When sodium barium phosphide (Na4BaP2) (R-3m) is calculated with r2SCAN meta-GGA, the hole effective mass (harmonic mean over directions) is 0.789 m_e.
We ran GGA-PBEsol on Ba2SrCaBi2Br2 (R3m) (remark: doubtful) and found that its hole effective mass (harmonic mean over directions) is 3.501 m_e.
We ran GGA-PBEsol on Ti2Si3C5 (P3m1) and found that its hole effective mass (harmonic mean over directions) is 0.464 m_e, its Hill shear modulus is 83.75 GPa, its VRH-averaged elastic modulus E is 219.8 GPa, its single-crystal elastic constant C11 is 370.1 GPa and its single-crystal elastic constant C12 is 112.8 GPa.
When Al4PAsSb2 (R3m) is calculated with r²SCAN+rVV10, the hole effective mass (harmonic mean over directions) is 0.267 m_e.
We ran TASK on sodium tin arsenide (NaSnAs) (P3m1) and found that its hole effective mass (harmonic mean over directions) is 0.485 m_e.
When GaAlSb2 (Pmc21) is calculated with MS1, the hole effective mass (harmonic mean over directions) is 0.140 m_e.
When Cd2Mg2SSe3 (P3m1) is calculated with TASK, the hole effective mass (harmonic mean over directions) is 0.560 m_e.
When gold titanium fluoride (Au2TiF6) (P-31m) is calculated with AM05, the hole effective mass (harmonic mean over directions) is 3.431 m_e.
When CsKSe (F-43m) is calculated with PBEsol+D3, the hole effective mass (harmonic mean over directions) is 2.156 m_e.
We ran GGA-PBEsol on niobium vanadium oxide (NbVO5) (P4/nmm) (remark: doubtful) and found that its hole effective mass (harmonic mean over directions) is 2.042 m_e.
We ran optB86b-vdW on Sr4SbCl5 (Immm) (remark: doubtful) and found that its hole effective mass (harmonic mean over directions) is 0.523 m_e.
We ran mTASK on Ba3SSe2 (P-3m1) and found that its hole effective mass (harmonic mean over directions) is 0.706 m_e.
We ran vdW-DF-cx on bismuth niobate (BiNbO4) (C2/c) and found that its hole effective mass (harmonic mean over directions) is 0.715 m_e.
We ran rVV10 on Zr2SnS2Se4 (P3m1) (remark: doubtful: the gap is so narrow that the bands may be inverted) and found that its hole effective mass (harmonic mean over directions) is 0.281 m_e.
We ran DFT-LDA on AlGaSSe2 (Cc) and found that its hole effective mass (harmonic mean over directions) is 0.456 m_e and its alloy formation enthalpy from the I41md parent compounds Ga2SSe2 and Al2SSe2 is 2.429 meV atom⁻¹.
When AgZnAlS3 (Cm) is calculated with GGA-PBEsol, the hole effective mass (harmonic mean over directions) is 1.154 m_e, the Hill shear modulus is 25.63 GPa, the VRH-averaged elastic modulus E is 69.03 GPa, the Poisson's ratio (Voigt–Reuss–Hill average) is 0.346 and the isotropic aggregate V_P is 5.186 km/s.